rhombohedral CsPbCo2Br8 (space group R-3) / r2SCAN meta-GGA / average on-site plus induced spin moment μs per Co: 3.48 μB
In0.5Al0.5P/In0.125Al0.375Ga0.5As on GaAs(110) / HSE06+SOC / conduction band offset Ec(second layer) − Ec(first layer): 0.090 eV
amorphous Sc2O3, interstitial Cu / HSE06 hybrid DFT (remark: this method missed its lab check; a learned potential made the glass) / std. dev. over sites, vertical level vs. VBM, +3 → +2: 0.23 eV
hexagonal La3RhIr2Sn3 (space group P-62m), 193Ir Mössbauer spectrum / r2SCAN meta-GGA / quadrupole splitting ΔEQ of Ir: 5.79 mm/s / principal EFG component Vzz at the Ir site: 37.6 ×10²¹ V/m² / quadrupole asymmetry parameter for iridium: 0.00
TiAl3(112) [I4/mmm] on SiO2(101) [P41212] / r2SCAN+rVV10 / interfacial dipole energy: 0.56 eV
tetragonal Sr5Au2Ga (space group I4/mcm) / r2SCAN meta-GGA / principal EFG component Vzz at the Au site: -14.1 ×10²¹ V/m² / quadrupole asymmetry parameter for gold: 0.56 / unsigned quadrupole coupling constant (QCC) of Au: 186 MHz / highest nuclear quadrupole resonance frequency of gold: 97.7 MHz / principal EFG component Vzz at the Ga site: 0.61 ×10²¹ V/m²
Mg2Hf2Pt3 (space group R-3m) / r2SCAN meta-GGA / principal EFG component Vzz at the Hf site: 26.5 ×10²¹ V/m²
Ni4AuAl5 (space group P4/mmm), 197Au Mössbauer spectrum / r2SCAN meta-GGA / quadrupole splitting ΔEQ of Au: 0.42 mm/s / principal EFG component Vzz at the Au site: 4.00 ×10²¹ V/m² / quadrupole asymmetry parameter for gold: 0.00